First-principles data

Calculations on Ba<sub>2</sub>PbHfO<sub>6</sub> in P4/mmm with r2SCAN meta-GGA (remark: doubtful) yield a directionally averaged hole effective mass (harmonic mean) of 1.244 m_e.
With DFT (PBEsol), we obtain for Ca<sub>2</sub>PbSnO<sub>6</sub> in I4/m (remark: doubtful) a directionally averaged hole effective mass (harmonic mean) of 1.512 m_e.